DFT results

r²SCAN+rVV10 predicts that the reaction GeH4(g) + H* → GeH3* + H2(g) (exchange with a surface group; the molecule's H atom bonds to the surface group's H atom, and the rest of the molecule stays on the surface) at a surface N adatom on AlN (0001) growth surface, 2×2, with N adatoms and H surface coverage (lateral cell area of 1.00 nm²) (remark: not checked against measurements; other bonds change too; the product isn't quite the equation's) has a reaction energy (from the separated reactants to the separated products) of 2.35 eV and a desorption energy of the gaseous product of 0.09 eV.
r2SCAN meta-GGA gives N on O's site with added H near the interface of amorphous Al2O3 on amorphous In3GaZn2O8 (0.1 Å into the amorphous In3GaZn2O8 from interface 1) (remark: one site in one model; includes a wider rearrangement of the stack; an unsure charge correction; its depth differs with its charge; the passivant doesn't stay bonded at the defect; not checked against measurements) a passivation reaction energy (negative if exothermic) exchanging atoms with H2 molecules (Fermi level at mid-gap of amorphous In3GaZn2O8) of -1.23 eV.
r²SCAN+rVV10 predicts that the reaction Si-CH3 + H2S → Si-SH + CH4 of one molecule with one Si-CH3 bond in porous low-k organosilicate glass (SiCOH) with two methyl groups per three Si atoms (simulated as Si₂₇C₁₈O₄₅H₅₄) (at one 1.84 Å bond picked as typical, with the attacked Si bonded to O at 1.62, O at 1.62, O at 1.64 and C at 1.84 Å, and the leaving C to H at 1.09, H at 1.09, H at 1.09 and Si at 1.84 Å at angles of 111°, 111° and 111° to the bond) (remark: the glass is a bond-switching model) has a zero-point correction to the energy of the molecule beside the bond before it reacts (relative to the free gas and the empty glass) of 0.05 eV, a zero-point correction to the transition-state energy (relative to the free gas and the empty glass) of 0.00 eV and a zero-point correction to the reaction energy (from the free gas and the empty glass, with the by-product removed to the gas) of 0.07 eV.
r²SCAN on r²SCAN+rVV10 geometries gives tetragonal BaTiO₃ with Pb replacing Ba at the 180° domain wall on (100) (epitaxially strained to SrTiO₃ (a and b fixed), charge state q = 0, defect at fractional coordinates (0, 0, 0) of the non-polar parent cell, one defect per 65 Å² of wall) (remark: not checked against measurements; the defect partly reverses its neighbours) a binding energy to the wall (positive if they attract) of 0.000 eV and a size of its energy difference between the two domains of 0.000 eV.